With PBEsol, we obtain for Ge₂HfO₁₆Si₂Sn₃ [P1] (remark: doubtful) a hole mass (harmonic mean over directions) of 6.364 m_e.
With PBEsol, we obtain for FeCoTi2 [Fm-3m] a calculated band gap of 0.00 eV.
With PBEsol, we obtain for YTaMo4 [F-43m] a formation energy of 0.09 eV per atom.
Calculations on the (100) face of BrMnP [Pca2₁] (5.8 Å thick layer) with PBE (remark: not the ground state) yield a surface energy of 0.01 J/m².
With r²SCAN, we obtain for ordered Si₁.₅Ge₁.₅N₄ [R3̄m] a hole mass (harmonic mean over directions) of 0.803 m_e and an energy of mixing from Si3N4 and Ge3N4 in the Fd-3m structure of -13.75 meV/atom.
Calculations on ordered BiSbSe₁.₅Te₁.₅ [Pm] with PBEsol+D3 yield a calculated band gap of 0.18 eV.
Calculations on ordered In₀.₇₅Ga₀.₂₅S [Pm] with r2SCAN+D3(BJ) yield a volume of 25.1 Å³ per atom.
Calculations on the (001) surface of rock-salt TiN [Fm-3m] (6.4 Å film) with PBE yield a density of states within about 0.2 eV of the Fermi level of 0.416 states/eV per atom.
Calculations on CdAs₂O₆ (cadmium metaarsenate) [P3̄1m] with PBE yield a calculated band gap of 2.04 eV.
With PW91, we obtain for the (0001) surface of δ-Al3Ni2 [P-3m1] (14.7 Å film) a work function of 4.13 eV.
With PBE, we obtain for a neutral missing F atom in BBe₂F₂O₃Rb [R32] (36-atom simulation cell) a net spin moment of the cell of 1 μB and a largest spin moment on one atom of 0.048 μB.
With r²SCAN, we obtain for GeO₆Si₂ [C222] a calculated band gap of 5.46 eV.
With PBEsol, we obtain for the (112̄0) face of ferroelectric lithium metatantalate (7.7 Å thick layer) a mean distance to the nearest neighbour of 1.903 Å, a distance between the film's outermost nuclei of 7.618 Å and a shortest distance between two atoms of 1.793 Å.
With PBEsol, we obtain for the (112̄0) face of ordered Mg₀.₅Cd₀.₅Te [P3m1] (4.6 Å thick layer) a surface energy of 0.27 J/m².
With SCAN, we obtain for SiC [Iba2] a calculated band gap of 0.96 eV. Experiment gives SiC (2H, P63mc) a band gap of 3.2 eV.
Calculations on the (112̄0) face of BeF₆Pd [R3̄] (4.8 Å thick layer) with PBE yield a surface energy of 0.48 J/m².